| compound | case | method | remark | result |
|---|---|---|---|---|
| amorphous HfO2 with 6.7 OH per nm² | reaction O-H* + HfCp(OMe)3 → O-Hf(C5H5)(OMe)2* + MeOH (HfCp(OMe)3 = (cyclopentadienyl)trimethoxohafnium) at a full inhibitor layer of (dimethylamino)trimethylsilane (bound by SiMe3(NMe2) + H* → SiC3H9* + C2H7N; 2.5 per nm²), less one molecule per cell,, 1.19 nm² cell, gas at 10 Pa | transition-state theory on ωB97M-V//r²SCAN+rVV10 | not checked against measurements; one patch of a glass that a learned potential made; with estimated vibrations | Arrhenius activation energy of the reaction from the adsorbed state (250 °C) 0.99 eV; log10 of the rate constant of the reaction from the adsorbed state in s⁻¹ (250 °C) 3.5; log10 of the reaction probability per collision (250 °C) -3.9 |
| bare (110) face of tungsten | reaction Hf(NMe2)4 → Hf(NMe2)3* + NMe2* (Hf(NMe2)4 = tetrakis(dimethylamido)hafnium) at a full inhibitor layer of butanethiol (bound by BuSH → C4H9S* + ½ H2; 6.1 per nm²), supercell area 1.48 nm², p_gas = 10 Pa | transition-state theory on rev-vdW-DF2//r²SCAN+rVV10 | not checked against measurements; from a constrained structure, not a true saddle; with estimated vibrations | log10 of the rate constant of the reaction from the adsorbed state in s⁻¹ (250 °C) -79.3 |
| bare TiN(100) | reaction Mo(cht)(CO)3 → Mo(cht)(CO)2* + CO* (and then CO leaves to the gas; Mo(cht)(CO)3 = tricarbonyl(cycloheptatriene)molybdenum) at a full inhibitor layer of ethanol (bound by EtOH → C2H5O* + ½ H2; 6.7 per nm²), 1.78 nm² cell, gas at 10 Pa | transition-state theory on rev-vdW-DF2//r²SCAN+rVV10 | not checked against measurements; a higher saddle may lie on the way; from a constrained structure, not a true saddle; its electronic state is in doubt; with estimated vibrations | log10 of the net rate per site in s⁻¹, ignoring competing reactions (150 °C) -28.0; log10 of the net rate per site in s⁻¹, ignoring competing reactions (250 °C) -23.3; log10 of the net rate per site in s⁻¹, ignoring competing reactions (350 °C) -20.0 |
| OH-terminated amorphous SiO2 (4.1 OH nm⁻²) | MoO2Cl2 adsorbed on a full inhibitor layer of (dimethylamino)dimethyl(3,3,3-trifluoropropyl)silane (bound by SiMe2(C2H4CF3)(NMe2) + H* → SiC5H10F3* + C2H7N; 2.1 per nm²), supercell area 1.45 nm², p_gas = 10 Pa | transition-state theory on optB88-vdW//r²SCAN+rVV10 | not checked against measurements; one patch of a glass that a learned potential made; the slab has a lower form; with estimated vibrations | log10 of the equilibrium fractional coverage by the intact molecule, ignoring reactions (400 °C) -8.4 |